Simulation summary

r2SCAN predicts that tetragonal GaZn2Pd4Ti (P4/mmm) has an unscreened intraband plasma energy of 4.95 eV, a lowest principal unscreened plasma frequency of 3.56 eV, a first (lowest) plasmon energy of 12.50 eV, a solar absorptance of an opaque sample of 43 %, a fraction of daylight transmitted by a 10-nm-thick film of 21 % and a width of the hyperbolic frequency range of 0.00 eV.
r2SCAN predicts that orthorhombic VTi4N (Cmc2_1) has a ⟨V_Bader⟩(Ti) of 13.5 Å³, a ⟨V_Bader⟩(V) of 21.9 Å³ and a ⟨V_Bader⟩(N) of 11.6 Å³.
r2SCAN gives monoclinic AuSbOSe (P2_1) a b-axis electron effective mass of 0.91 mₑ, an electron effective mass at 9° from the normal to the ab plane of 1.4 mₑ and a conduction-band effective mass at 9° from the a axis of 3.7 mₑ.
r2SCAN gives orthorhombic CoMgAs (Pnma) a mean Bader charge on magnesium atoms of 1.64 e, a mean Bader charge on cobalt atoms of -0.29 e and a mean Bader charge on arsenic atoms of -1.35 e.
r2SCAN+U predicts that orthorhombic WFe2O6 (Pnnm) has a formation energy relative to the convex hull of 78 meV per atom and a theoretical density of 6.37 g/cm3.
r2SCAN gives tetragonal SnIrBaGe (P4/nmm) a principal EFG component V_zz at the Ba site of -12.1 ×10²¹ V/m², a η_Q(Ba) of 0.00, a magnitude of the Ba quadrupole coupling constant of 69.2 MHz, a highest NQR transition frequency for Ba of 34.6 MHz, a principal EFG component V_zz at the Sn site of -12.4 ×10²¹ V/m² and a η_Q(Sn) of 0.00.
r2SCAN+rVV10 predicts that triclinic C8H20Br2CoO6 (P-1) has an electron effective mass m_e* (5° off the b-axis) of 32 mₑ.
r2SCAN+rVV10 gives rhombohedral GaBiO3 (R-3) a principal EFG component V_zz at the Bi site of -47.6 ×10²¹ V/m², a η_Q(Bi) of 0.00, a magnitude of the Bi quadrupole coupling constant of 485 MHz, a highest NQR transition frequency for Bi of 80.9 MHz, a principal EFG component V_zz at the Ga site of 1.16 ×10²¹ V/m² and a η_Q(Ga) of 0.00.